Calculated properties

Within HSE06 ΔSCF on r2SCAN geometries, a substitutional Ca impurity at the Al site in sapphire (alumina) (charge -1, atom: Al with 6 O at 1.90 to 1.93 Å, 2.9 Å from the defect) (remark: such values missed their lab check, which had only other elements) is found to have an Al 2p core-electron binding energy shift (ΔCEBE) relative to the pristine lattice of -0.60 eV.